First-principles data

With HSE06, we obtain for GeSb4Se4 in P-3m1 a calculated gap between filled and empty levels of 0.000 eV. Calculations on Mn replacing Cu (Mn_Cu) in In3CuAs2Te2 in P-4m2 (1 in 4) with PBEsol (remark: doubtful: the moment doesn't fit the electron count, so bands are partly filled on this k-mesh) yield a calculated gap between filled and empty levels of 0.000 eV. Calculations on Ta replacing In (Ta_In) in wurtzite indium monoarsenide in P63mc (6.25% Ta) with HISS yield a calculated gap between filled and empty levels of 0.570 eV, a net spin moment of the cell of 2 μB and a largest spin moment on one atom of 1.220 μB. Calculations on a neutral Si interstitial in SnSi13 in I-4m2 (28-atom cell) with HSE06 yield a calculated gap between filled and empty levels of 0.000 eV.